KN5 [Pnma]; r²SCAN; V/N: 15.3 Å^3/atom
Ag2MgGeSe4 [I-4]; HSE; V/N: 26.1 Å^3/atom
TmCo3Be2 [P6/mmm]; r²SCAN; V/N: 12.2 Å^3/atom
Ho5SiSe5 [C2/m]; r²SCAN; V/N: 25.6 Å^3/atom